Compound, Symmetry, Theory, Calculated band gap [eV]
La3Si2C2, No. 139, PBEsol+SOC, 0.00